Simulation summary

Task: estimate the r2SCAN+D3(BJ)-ATM result for Ca2ThS4 [No. 65] (ε = -4.5% along [001], all other strain components zero).
Answer: energy difference ΔE with respect to the unstrained lattice 19.52 meV/atom and applied uniaxial stress (σ > 0 for tension) -5.294 GPa